Simulation summary

| compound | space group | theory | result |
|---|---|---|---|
| Li3NdBi2 | P-3m1 | r²SCAN | reflectance (450 nm) 44 %; reflectance (550 nm) 39 %; reflectance (633 nm) 44 %; reflectance (650 nm) 45 % |
| K2SnAs2O6 | P-3m1 | r²SCAN | r2SCAN gap without the coupling 3.35 eV |
| Pd4Au3Sn2 | C2/m | r²SCAN | mean Bader charge (Pd) -0.20 e; mean Bader charge (Au) -0.30 e; mean Bader charge (Sn) 0.86 e |
| C4H6CuO6 | P21/c | HSE | computed least direct gap 4.62 eV |
| NaC10NF14 | P-1 | r²SCAN+rVV10 | mean Bader charge (Na) 0.90 e; mean Bader charge (C) 0.97 e; mean Bader charge (N) -1.23 e; mean Bader charge (F) -0.67 e |
| InSn3 | Immm | r²SCAN | electrons per atom (filled shells, In 5s) 1.3; band centre from the Fermi level (filled shells, In 5s) -5.01 eV; electrons per atom (filled shells, In 5p) 1.8; band centre from the Fermi level (filled shells, In 5p) -3.73 eV; electrons per atom (filled shells, Sn 5s) 1.5; band centre from the Fermi level (filled shells, Sn 5s) -6.82 eV |
| YRhZn3 | P21/m | r²SCAN | shear modulus 32.3 GPa; Young's modulus 87.1 GPa; Poisson ratio 0.35; density 7.62 g/cm³; hydrostatic bulk modulus 95.9 GPa; universal anisotropy index 2.1 |
| CaAl2O4 | P63 | r²SCAN shifted to the HSE06 gap | onset of direct absorption at 1 per μm 6.56 eV; computed onset above band gap 0.56 eV; onset of direct absorption at 10 per μm 7.23 eV; direct absorption at 589 nm 0.00 per μm; efficiency of an ideal solar cell 0.5 μm thick by direct absorption 0.0 % |
| ZrSi2O6 | C2/c | r²SCAN shifted to the HSE06 gap | refractive index at long wavelengths 1.70; electronic permittivity 2.88; refractive index at 589 nm 1.71; birefringence at long wavelengths 0.054; birefringence at 589 nm 0.058; Abbe number 56 |
| Ca2LaBiO6 | P21/c | r²SCAN | field gradient Vzz (Ca) -3.47 ×10²¹ V/m²; field gradient's asymmetry (Ca) 0.67; quadrupole coupling size (Ca) 3.43 MHz; highest NQR line (Ca) 0.699 MHz; field gradient Vzz (La) -15.5 ×10²¹ V/m²; field gradient's asymmetry (La) 0.86 |
| Fe2Ni9Al | P4/mmm | r²SCAN | unscreened plasma energy of free electrons 4.95 eV; least unscreened plasma energy over polarisations 4.60 eV; lowest plasmon 11.94 eV; plasmonic quality −ε1/ε2 at 633 nm 0.42; sunlight absorbed by an opaque piece 32 %; daylight through a 10 nm film 16 % |
| Na2MnHf2Te6 | C2/m | r²SCAN+rVV10 | electrons per atom (filled shells, Mn 3d) 5.4; band centre from the valence band top (filled shells, Mn 3d) -3.26 eV; electrons per atom (filled shells, Hf 5d) 2.7; electrons per atom (filled shells, Te 5s) 1.8; band centre from the valence band top (filled shells, Te 5s) -10.96 eV; electrons per atom (filled shells, Te 5p) 4.7 |